Computed values

At the r2SCAN+D3(BJ) level, rhombohedral VN2S6 (space group R3) (under biaxial strain of +2.25% in the (0001) plane, other dimensions fixed) shows an average distance from each atom to its closest neighbor of 1.776 Å, a minimum first-shell coordination distance d_min of V of 2.323 Å and a longest center-to-vertex distance in the V coordination polyhedron of 2.329 Å.
According to r²SCAN, Rb2Li2ThO4 (space group C2/m) (+2.25% biaxial strain in the (010) plane, other dimensions held) has an average distance from each atom to its closest neighbor of 2.260 Å, a minimum first-shell coordination distance d_min of O of 1.979 Å and a longest center-to-vertex distance in the O coordination polyhedron of 2.330 Å.
According to r²SCAN, hexagonal MgMoN2 (space group P63/mmc) (applied [0001]–[11-20] shear of +6.75%) has an average distance from each atom to its closest neighbor of 2.072 Å, a minimum first-shell coordination distance d_min of N of 2.067 Å and a longest center-to-vertex distance in the N coordination polyhedron of 2.247 Å.
According to r²SCAN, TiPt2Ge3 (space group Pm) (on the lattice of HfPt2Ge3) has an average distance from each atom to its closest neighbor of 2.496 Å and a ⟨d⟩ from the Ti site to its 7 NNs of 2.819 Å.
According to r²SCAN, trigonal In3AlPSb3 (space group P3m1) (fixed In3AlPAs3 cell) has an average distance from each atom to its closest neighbor of 2.556 Å and a ⟨d⟩ from the Sb site to its 4 NNs of 2.633 Å.
At the r²SCAN level, tetragonal AgCuMgSnTe4 (space group I-4) (+2% strain along [001], no Poisson relaxation) shows an average distance from each atom to its closest neighbor of 2.679 Å, a minimum first-shell coordination distance d_min of Te of 2.595 Å and a longest center-to-vertex distance in the Te coordination polyhedron of 2.840 Å.
At the r²SCAN level, tetragonal TaNO (space group I41md) (under biaxial strain of +1.5% in the (001) plane, other dimensions fixed) shows an average distance from each atom to its closest neighbor of 1.956 Å, a minimum first-shell coordination distance d_min of N of 1.938 Å and a longest center-to-vertex distance in the N coordination polyhedron of 2.081 Å.
According to r²SCAN, orthorhombic BaAuInGa2 (space group Imm2) (fixed BaZnInGa2 cell) has an average distance from each atom to its closest neighbor of 2.826 Å and a ⟨d⟩ from the Au site to its 5 NNs of 2.710 Å.
At the GGA-PBEsol level, trigonal Al2TaC3 (space group P-3m1) (under biaxial strain of +2% in the (10-10) plane, other dimensions fixed) shows an average distance from each atom to its closest neighbor of 2.170 Å, a minimum first-shell coordination distance d_min of Al of 2.157 Å and a longest center-to-vertex distance in the Al coordination polyhedron of 2.243 Å.
At the HSE level, Ca4Bi2O (space group I4/mmm) (+2.25% shear strain between [001] and [110]) shows an average distance from each atom to its closest neighbor of 2.716 Å, a minimum first-shell coordination distance d_min of Ca of 2.369 Å and a longest center-to-vertex distance in the Ca coordination polyhedron of 2.705 Å.
At the r²SCAN level, tetragonal Cs2SnCl5I (space group I4mm) (fixed Cs2GeCl5I cell) shows an average distance from each atom to its closest neighbor of 2.777 Å and a ⟨d⟩ from the Sn site to its 5 NNs of 2.462 Å.
According to r²SCAN, Ga3AlN2As2 (space group R3m) (on the lattice of Ga3AlN2P2) has an average distance from each atom to its closest neighbor of 2.037 Å and a ⟨d⟩ from the As site to its 4 NNs of 2.310 Å.
At the GGA-PBEsol level, defect chalcopyrite ZnIn2Te4 (fixed CdIn2Te4 cell) shows an average distance from each atom to its closest neighbor of 2.718 Å and a ⟨d⟩ from the Zn site to its 4 NNs of 2.674 Å.
At the r²SCAN level, trigonal CaMg2P2O8 (space group P-3) (fixed SrMg2P2O8 cell) shows an average distance from each atom to its closest neighbor of 1.673 Å and a ⟨d⟩ from the Ca site to its 6 NNs of 2.498 Å.
At the GGA-PBEsol level, Cs2TiF4Cl2 (space group C2/m) (+1.6% biaxial strain in the (001) plane, other dimensions held) shows an average distance from each atom to its closest neighbor of 2.249 Å, a minimum first-shell coordination distance d_min of F of 1.856 Å and a longest center-to-vertex distance in the F coordination polyhedron of 1.856 Å.
According to r²SCAN, B4 ZnO (under biaxial strain of +1.6% in the (10-10) plane, other dimensions fixed) has an average distance from each atom to its closest neighbor of 1.994 Å, a minimum first-shell coordination distance d_min of O of 1.994 Å and a longest center-to-vertex distance in the O coordination polyhedron of 2.001 Å.